Compound; Symmetry; Case; Theory; Remark; Result
an extra Co atom in silicon-rich hydrogenated amorphous silicon nitride (SiN:H) with 13% H; -; charge +3, Fermi level at mid-gap, mean over cells' lowest sites; r2SCAN; "not checked against measurements; the glass is a bond-switching model; charge or spin leaves the guest in some cells; an electronic state is unsure"; "insertion energy relative to bulk Co 4.96 eV; formation energy with μ_Co set to the energy of an isolated Co atom 0.33 eV"
m-O₂Zr; -; fluorine–nitrogen defect pair (F_O–N_O), charge +1, spin 1/2, on the O site with 3 Zr at a mean 2.09 Å and the O site with 3 Zr at a mean 2.09 Å, about C1 symmetry, nucleus: O with 3 Zr at 2.04 to 2.18 Å, 2.73 Å from the atom with the most spin; DD-PBE0 on HSE06 geometries; this charge is never the stable one; "¹⁷O Fermi contact term -14.0 MHz; anisotropic ¹⁷O hyperfine coupling constant b (A∥ = a + 2b) -6.52 MHz; ∫(ρ↑ − ρ↓) dV over the atom's Voronoi cell 0.039 electrons"
the gas-phase ligand exchange Co(CH2CHCH2)(CO)3 + AlI3 → CoI(CO)3 + Al(CH2CHCH2)I2; -; -; collision-limit rate theory on r2SCAN-D4//ωB97X-D3(BJ); "not checked against measurements; no saddle was found, and the real rate may be far lower; needs a change of spin, so may be far slower; another path, which needs no crossing of spins, may set the rate"; "decadic logarithm of an upper limit on the high-pressure rate constant k_∞ (cm³ molecule⁻¹ s⁻¹) on the triplet potential energy surface at 100 °C -19.5; decadic logarithm of an upper limit on the high-pressure rate constant k_∞ (cm³ molecule⁻¹ s⁻¹) on the triplet potential energy surface at 200 °C -16.8; decadic logarithm of an upper limit on the high-pressure rate constant k_∞ (cm³ molecule⁻¹ s⁻¹) on the triplet potential energy surface at 300 °C -15.0; decadic logarithm of an upper limit on the high-pressure rate constant k_∞ (cm³ molecule⁻¹ s⁻¹) on the triplet potential energy surface at 400 °C -13.8"
WN; Pm-3m; dissolved In, rich limits set by the pure elements or spontaneous vacancies, ignoring other compounds; RPBE on r2SCAN geometries; not checked against measurements; "Q_int (equilibrium, W-rich, from the most stable site) 5.94 eV; Q_int (equilibrium, N-rich, from the most stable site) 6.41 eV"
wurtzite GaN; P63mc; Li on Ga's site next to Mg on Ga's site, net spin 1 μB at charge 0 and 2 μB at charge -1, in a metastable form at charge -1; r2SCAN + one-dimensional multiphonon theory with HSE06 coupling; "the spin is unsure; from an extrapolated curve; other routes probably dominate; such values missed their lab check badly, and real capture can be far faster"; direct nonradiative multiphonon hole capture cross section at T = 300 K, initial charge state -1 7.7e-19 cm²
RhAl; Pm-3m; Ni migration by the vacancy mechanism, on Al's site, paired with a vacancy of Al, rich limits set by the pure elements or spontaneous vacancies, ignoring other compounds; PBEsol on r2SCAN geometries; "the same calculation in r2SCAN missed its lab check; diffusion in real samples may be far faster"; "Rh-rich activation energy for diffusion via equilibrium vacancies 3.10 eV; Al-rich activation energy for diffusion via equilibrium vacancies 5.03 eV"
tetragonal SrTiO3; I4/mcm; Pt on Ti's site, charge -1, spin 1/2, about C1 symmetry, nucleus: Ti with 6 O at 1.81 to 2.06 Å, 3.94 Å from the atom with the most spin; HSE06; "not checked against measurements; some of the distortion may be the host's own"; "⁴⁷Ti quadrupolar coupling constant -33.1 MHz; η_Q 0.10"
Al; Fm-3m; magnesium atoms randomly occupying aluminum lattice sites, concentration of 12.0 per 100 host sites; PBEsol; -; "rms displacement u_rms of atoms from their lattice sites 0.04 angstrom; largest eigenvalue of the strain tensor relative to the volume-matched perfect crystal, in any cell, accurate to within 2 points 0.3 %"
a bilayer of ZrSSe (S-Zr-Se from the bottom) on SnSe2 in AbC AbC stacking; -; sites lettered from the bottom, anions in capitals, strained to a common lattice; rev-vdW-DF2; not checked against measurements; "Δφ (electrostatic potential in vacuum, above minus below) -31.4 mV; interlayer shear phonon frequency with the layers treated as rigid 15.4 cm^-1; ω_LBM (rigid layers) 31.8 cm^-1"
monoclinic HfO₂; P2₁/c; calcium–vacancy defect pair (Ca_Hf–V_O), O site, CN = 3 (Hf), d_avg = 2.08 Å, M = 1 μB (q = -1), 0 μB (q = -2), metastable at q = -2; HISS; "the host also self-traps holes; such values missed their lab check"; emission bandwidth at 0 K for hole capture by a center of charge -2 0.50 eV
bare InAs(110); -; band of the Mo-Cl stretch of Cl bonded to Mo (one mode per cell) at the reacting site after the step MoO2Cl2 → MoO2Cl* + Cl*, slab model with a cell area of 1.6 nm²; r2SCAN+rVV10; "not checked against measurements; the product may have lower forms"; infrared band strength per cell for out-of-plane polarisation 44 km/mol
6-layer stack of BN in Ab Bc Ca Bc Ab Bc stacking; -; registry given bottom first, anions in caps; HSE06 on r2SCAN+rVV10 geometries; not checked against measurements; "valence band edge E_v(K) relative to the vacuum above the top surface -6.516 eV; share of the VBM partial charge density in layer 1 from the bottom 100 %; share of the VBM partial charge density in layer 2 from the bottom 0.00 %; share of the VBM partial charge density in layer 3 from the bottom 0.00 %; share of the VBM partial charge density in layer 4 from the bottom 0.00 %; share of the VBM partial charge density in layer 5 from the bottom 0.00 %"
interstitial O atom in the vicinity of the a-Al₂O₃/a-InGaZn₄O₇ interface; -; d = 6.7 Å from interface 1 into the a-InGaZn₄O₇, bonded to 2 O (charge +2), bonded to 1 Ga, 1 In and 2 Zn (charge -2); HISS; "one site in one model; a metastable level in HSE06; the same calculation in HSE06 missed its lab check"; "+2/+1 trap level above the valence band edge of amorphous InGaZn₄O₇ 1.30 eV; +1/0 trap level above the valence band edge of amorphous InGaZn₄O₇ 1.19 eV; -1/-2 trap level above the valence band edge of amorphous InGaZn₄O₇ 1.54 eV"
hafnon (HfO₄Si); -; lanthanum–hydrogen defect pair (La_Hf–Hᵢ), charge -1, spin 1/2, about C1 symmetry, nucleus: La with 8 O at 2.31 to 2.50 Å and 1 H at 2.62 Å, part of the defect, 2.62 Å from the atom with the most spin; DD-PBE0 on HSE06 geometries; "this charge is never the stable one; the isotropic part lacks core polarization"; "¹³⁹La isotropic hyperfine coupling constant -19.6 MHz; ¹³⁹La dipolar hyperfine term A_dip (A∥ = A_iso + 2A_dip) -0.46 MHz"
2% biaxially tensile-strained free-standing ML 2H-WS₂ containing one Ta_W defect; -; -; HSE06; such values missed their lab check; "charge-state transition level (+/0) referenced to the VBM -0.25 eV; donor ionization energy (+/0) 2.12 eV; ε(+1/0) vs. vacuum -6.27 eV; acceptor ionization energy (0/−) 0.60 eV; charge-state transition level (0/−) under the CBM 1.27 eV; ε(0/-1) vs. vacuum -5.42 eV"
OSG (SiCOH) with one methyl group per three Si atoms (modeled as Si₃₀C₁₀O₅₅H₃₀); -; reaction Si-O + CH3OH → Si-OCH3 + H-O of one molecule with one Si-O bond, attack at the Si of one SiO4 unit, 1.6 Å bond taken as typical, leaving O shared by 2 Si with a bridging angle of 147°; r2SCAN+rVV10; the glass is a bond-switching model; "ZPE correction to the energy of the unreacted molecule next to the bond (relative to the free gas and bare glass) 0.07 eV; ΔZPE of reaction (vs. free molecule + bare glass) 0.07 eV"